formula & space group & theory & result \\
\hline
monoclinic Y₂ScIn₃Se₆ & No. 12 & r2SCAN+rVV10 & one-dimensional rms displacement of Y atoms at 0 K 0.041 Å; one-dimensional rms displacement of Sc atoms at 0 K 0.049 Å; one-dimensional rms displacement of In atoms at 0 K 0.057 Å; one-dimensional rms displacement of Se atoms at 0 K 0.045 Å \\
trigonal GaSiAsS & No. 156 & r2SCAN+rVV10 & one-dimensional rms displacement of Ga atoms at 0 K 0.045 Å; one-dimensional rms displacement of Si atoms at 0 K 0.050 Å; one-dimensional rms displacement of As atoms at 0 K 0.043 Å; one-dimensional rms displacement of S atoms at 0 K 0.052 Å \\
BaMn(CO3)F2 & P63/m & r2SCAN+U & one-dimensional rms displacement of Ba atoms at 0 K 0.040 Å; one-dimensional rms displacement of Mn atoms at 0 K 0.047 Å; one-dimensional rms displacement of C atoms at 0 K 0.053 Å; one-dimensional rms displacement of O atoms at 0 K 0.064 Å; one-dimensional rms displacement of F atoms at 0 K 0.071 Å \\
β-zinc oxalate & - & r2SCAN & one-dimensional rms displacement of Zn atoms at 0 K 0.051 Å; one-dimensional rms displacement of C atoms at 0 K 0.053 Å; one-dimensional rms displacement of O atoms at 0 K 0.060 Å \\
Sr4CoMn2O9 & P1 & r2SCAN+U & one-dimensional rms displacement of Sr atoms at 0 K 0.039 Å; one-dimensional rms displacement of Co atoms at 0 K 0.048 Å; one-dimensional rms displacement of Mn atoms at 0 K 0.035 Å; one-dimensional rms displacement of O atoms at 0 K 0.059 Å \\
orthorhombic Nb₁₄S₅ & No. 62 & r2SCAN & one-dimensional rms displacement of Nb atoms at 0 K 0.034 Å; one-dimensional rms displacement of S atoms at 0 K 0.044 Å \\
monoclinic Na₃RuO₄ & No. 12 & r2SCAN & one-dimensional rms displacement of Na atoms at 0 K 0.064 Å; one-dimensional rms displacement of Ru atoms at 0 K 0.032 Å; one-dimensional rms displacement of O atoms at 0 K 0.055 Å \\
orthorhombic InSbS₄ & No. 74 & r2SCAN & one-dimensional rms displacement of In atoms at 0 K 0.041 Å; one-dimensional rms displacement of Sb atoms at 0 K 0.037 Å; one-dimensional rms displacement of S atoms at 0 K 0.052 Å \\